Crystal, Case, Method, Remark, ⁷¹Ga C_Q [MHz], Quadrupole asymmetry parameter η
amorphous phase of InGaZnO₄ (270 K/ps quench), "Ga atom (bonded to 5 O at 1.84 to 2.15 Å) (the higher in coupling of 2 such), melt-quench model no. 3, without defects", r2SCAN, "such values missed their lab check; a learned potential made the glass; the sign means little, as η is near 1", -9.2, 0.92
Ga₂O₃ in the amorphous phase, "Ga atom (bonded to 5 O; 2.37 Å from the defect) at an O vacancy (charge +2; the missing O was bonded to 3 Ga; nearest metals Ga at 1.8 Å, Ga at 2.2 Å, Ga at 2.4 Å, Ga at 2.4 Å and Ga at 3.2 Å)", r2SCAN, such values missed their lab check; a learned potential made the glass; includes a lasting rearrangement of the glass, 23.4, 0.24